Calculated properties

wurtzite GaN, Ge–vacancy complex (GeGa–VGa), ground-state structure at each charge state q | HSE06 (remark: not checked against measurements) | trace of the relaxation volume tensor for q = -2, E_F at the VBM: 2.2 Å3 | relaxation volume in charge state -2 with the Fermi level at the conduction band minimum: -10.0 Å3 | dΔE_f/dε for (001) in-plane biaxial strain (positive in tension), q = -2, ε_F = 0 at the VBM: -9 meV/% | strain derivative of the defect formation energy for uniaxial stress along [100] (tensile strain positive), charge state -2, E_F at the VBM, minimum over defect orientations: -6 meV/% | max ∂E_form/∂ε for [100] uniaxial stress, tension positive, maximum taken over orientations, charge state q = -2, ε_F = VBM: -2 meV/%
Rh [Fm-3m], interstitial Rh at the 1/2⟨110⟩ edge dislocation, Burgers vector 1/2⟨110⟩, line along ⟨112⟩, glide plane (111), one defect per 9.3 Å of line | PBEsol | distance of the lowest-energy site from the dislocation core centre: 3.2 Å | percentage excess in Voronoi volume at its preferred site in the pristine core: 3.6 %